Simulation summary

At the ωB97X-D3(BJ) level, the gas-phase ligand metathesis Zr(N(CH3)2)4 + Al(CH3)3 → Zr(N(CH3)2)3(CH3) + Al(N(CH3)2)(CH3)2 shows a Zr–C internuclear separation for the new bond in the first-listed product of 2.26 Å, a Mayer's bond order for the new zirconium-carbon bond in the first-listed product of 1.03, a charge on Zr in the first product from Hirshfeld population analysis of 0.65 e, a newly formed Al–N bond distance in product 2 of 1.78 Å, a Mayer bond order between the newly bonded Al and N atoms in the second product of 1.14 and a Hirshfeld (stockholder) charge on the second product's Al atom of 0.57 e.
According to ωB97X-D3(BJ), the exchange reaction Zr(C2H5)Cl3(g) + Zn(C2H5)2(g) → Zr(C2H5)2Cl2(g) + Zn(C2H5)Cl(g) has a Zr–C internuclear separation for the new bond in the first-listed product of 2.19 Å, a Mayer's bond order for the new zirconium-carbon bond in the first-listed product of 0.99, a charge on Zr in the first product from Hirshfeld population analysis of 0.58 e, a newly formed Zn–Cl bond distance in product 2 of 2.11 Å, a Mayer bond order between the newly bonded Zn and Cl atoms in the second product of 1.02 and a Hirshfeld (stockholder) charge on the second product's Zn atom of 0.50 e.